Calculated properties

| Crystal | Space group | System | Method | Remark | Result |
|---|---|---|---|---|---|
| V_O defect in amorphous In-Ga-Zn oxide, In/Ga/Zn = 1/3/2 | - | structure 3, 168 atoms per cell, EF = EC, μ = ½E(O2) | HSE06 (relaxed in HSE06) | a learned potential made the glass; not checked against measurements | formation plus migration energy for long-range diffusion, from the lowest-energy site, charge state +2 4.28 eV |
| α-cristobalite SiO2(101) with 4.9 single silanols per nm² | - | reaction O-H* + SbI3 → O-SbI2* + HI (first ligand exchange), 1.63 nm² cell | transition-state theory on ωB97M-V//r2SCAN+rVV10 with a CCSD(T) cluster correction | r2SCAN+rVV10 missed its lab check on barriers; a higher saddle may lie on the way | lg(r/s⁻¹) per free surface site, gas → TS, 1 Torr, 100 °C -5.1; lg(r/s⁻¹) per free surface site, gas → TS, 1 Torr, 200 °C -4.2; lg(r/s⁻¹) per free surface site, gas → TS, 1 Torr, 300 °C -3.6; lg(r/s⁻¹) per free surface site, gas → TS, 1 Torr, 400 °C -3.1; log10 of the rate coefficient in s⁻¹ for crossing the barrier out of the adsorbed state at 100 °C -2.5; log10 of the rate coefficient in s⁻¹ for crossing the barrier out of the adsorbed state at 200 °C 0.5 |
| monoclinic ZrO2 | P21/c | C on O's site next to Si on Zr's site, charge -1, spin 1/2, on the O site with 4 Zr at a mean 2.21 Å, about C1 symmetry, nucleus: Zr with 6 O at 2.07 to 2.31 Å and 1 C at 2.57 Å, 2.57 Å from the atom with the most spin | r2SCAN on HSE06 geometries | this charge is never the stable one | e²qQ/h (⁹¹Zr) -30.7 MHz; site spin magnetisation (Voronoi-cell integration) 0.014 electrons |
| SiH3-GeH3 + OH⁻ + N(CH3)4⁺ reaction (aqueous, Si-Ge cleavage, SiGe cluster model) | - | reactants plus 3 explicit H2O, preformed etchant complex conc. 1 M, associative mechanism | ωB97M-V/SMD//B3LYP-D4 | this method missed its lab check; no saddle was found, so a constrained structure stands in for it; in ωB97M-V/SMD it lies below a neighboring minimum, so is no barrier from that side | Gibbs energy of the Si–Ge cleavage transition state (TS2) at 25 °C measured from the reactants at infinite separation 11.0 kJ/mol |
| clean Mo(110) surface | - | band of the rock of CH3 bonded to three Mo (mixed with the torsion of CH3 bonded to three Mo; the lower in wavenumber of 2 such; one mode per cell) at the reacting site after the step AlMe2(OiPr) → AlMe(OiPr)* + Me*, cell area 1.1 nm² | rev-vdW-DF2 | not checked against measurements; the product may have lower forms | absolute IR intensity A per cell (E-field perpendicular to the surface) 0.0 km/mol |
| tantalum disilicide | P6222 | freestanding 0.78-nm-thick (10-11)-oriented thin film, atomic layers: 20, termination: Si on both faces, as-cut spacing to next Si layer: 0.67 Å, temperature: 300 K, transport direction: [11-2-3] | PBEsol on rescaled r2SCAN geometries | not checked against measurements | ballistic-limit G/W 1.97 G₀/nm; ballistic conductance per unit cross-sectional area 0.197 ×10¹⁵ S/m²; area-normalized ballistic conductance relative to bulk 0.516; electrical conductivity normalized to the bulk value for the same constant relaxation time 0.173 |
| HfSiO4/Si(001) interface with a nearby oxygen vacancy | - | Si(001)/a-HfSiO4, lower interface (#2), 2.9 Å into the HfSiO4, bonded to 3 Hf | DFT-HSE06 | one site in one model | total spin moment in charge state 0 0.00 μ_B; shortest Hf–Hf internuclear distance across the vacancy with defect charge q = 0 3.55 Å |
| monoclinic HfO2 | P21/c | S on O's site next to interstitial F, charge 0, spin 1/2, on the O site with 3 Hf at a mean 2.08 Å, about C1 symmetry, nucleus: Hf with 7 O at 2.04 to 2.24 Å, 4.08 Å from the atom with the most spin | PBEsol on HSE06 geometries | this charge is never the stable one | site spin magnetisation (Voronoi-cell integration) 0.009 electrons |
| vitreous GeS2 | - | reaction Ge-S + HCl → Ge-Cl + H-S of one molecule with one Ge-S bond, attack on the Ge of an GeS2 unit at one 2.34 Å bond chosen for a low saddle point, leaving S shared by 2 Ge with a bridging angle of 83° | PBE0-D3(BJ) on r2SCAN+rVV10 geometries | not checked against measurements; a learned potential made the glass | energy of the pre-reaction complex relative to the gas-phase molecule and the bare glass -0.10 eV |
| ZB gallium arsenide | - | nearest-neighbor Sn_Ga–O_As pair, charge +1, spin 1/2, about C3v symmetry, nucleus: Sn with 3 As at 2.61 Å and 1 O at 2.97 Å, part of the defect and with the most spin | r2SCAN on HSE06 geometries | this charge is never the stable one | site spin magnetisation (Voronoi-cell integration) 0.374 electrons |
| argutite (germania) | - | nearest-neighbor F_O–As_Ge pair, charge +1, spin 1/2, about Cs symmetry, nucleus: O with 2 Ge at 1.86 to 1.93 Å and 1 As at 1.90 Å, 1.9 Å from the atom with the most spin | DD-PBE0 on HSE06 geometries | this charge is never the stable one | isotropic part of the ¹⁷O hyperfine tensor -95.0 MHz; electron–nuclear dipolar coupling constant T for ¹⁷O (A∥ = A_iso + 2T) -19.8 MHz; e²qQ/h for ¹⁷O 8.43 MHz; site spin magnetisation (Voronoi-cell integration) 0.118 electrons |
| YCoSi2 | Cmcm | - | DFT-r2SCAN | not checked against measurements | a-axis ρ₀λ figure of merit in the constant-mean-free-path approximation 11.2 ×10⁻¹⁶ Ω m²; ρ₀λ product along b (constant mean free path approximation) 32.8 ×10⁻¹⁶ Ω m²; ρ₀λ product along c (constant mean free path approximation) 8.61 ×10⁻¹⁶ Ω m²; directionally averaged resistivity–mean free path product, constant-λ approximation 12.7 ×10⁻¹⁶ Ω m² |
| amorphous In-Ga-Zn oxide (In:Ga:Zn = 5:1:3) | - | O atom (bonded to 1 Ga and 3 Zn; 3.18 Å from the defect) at an O vacancy (charge 0; the missing O was bonded to 2 In and 2 Zn; nearest metals Zn at 1.6 Å, Zn at 1.7 Å, In at 2.0 Å, In at 2.3 Å and Ga at 3.3 Å) | HSE06 on r2SCAN geometries | such values missed their lab check; a learned potential made the glass; the structure isn't a minimum in HSE06 | nuclear quadrupole coupling constant C_Q of ¹⁷O 3.05 MHz |
| reaction Ti(NH2)Cp2* → TiCp2* + NH2* on N/Ti-terminated TiN(100) | - | - | RPBE//rev-vdW-DF2 | this method puts whole depositions too far uphill | reaction energy E_rxn, non-interacting separate adsorbates 0.97 eV |
| diamond cubic Si | Fd-3m | Zn on Si's site next to interstitial Ni, charge 0, spin 1, about C3v symmetry, nucleus: Si with 4 Si at 2.34 to 2.36 Å, 4.92 Å from the atom with the most spin, mean of 3 alike | PBEsol on HSE06 geometries | the ground state is unsure; the isotropic part lacks core polarization | isotropic HFCC of ²⁹Si -8.82 MHz; anisotropic ²⁹Si hyperfine constant b (A∥ = a + 2b) -2.00 MHz |
| SiO2/GaN (polar faces) | - | O vacancy (charge 0; 2.7 Å into the amorphous SiO2 from the interface at the N face (000-1) of GaN; nearest its centre are Si at 0.9 Å, Si at 1.7 Å and O at 1.8 Å) in a stack | PBEsol on HSE06 geometries | atoms' shifts narrowly missed their lab check; one small model of the interface | initial-state contribution to the defect-induced O 1s binding-energy shift of an atom 2.6 Å from the defect's center 0.19 eV; defect-induced O 1s XPS binding energy shift in the initial-state approximation, averaged over 2 atoms located 2.8 Å from the center of the defect 0.21 eV; initial-state contribution to the defect-induced O 1s binding-energy shift of an atom 3.1 Å from the defect's center 0.07 eV; initial-state contribution to the defect-induced Si 2p binding-energy shift of an atom 3.2 Å from the defect's center 0.92 eV; initial-state contribution to the defect-induced Ga 2p binding-energy shift of an atom 3.2 Å from the defect's center 0.17 eV; initial-state contribution to the defect-induced Si 2p binding-energy shift of an atom 3.3 Å from the defect's center 0.19 eV |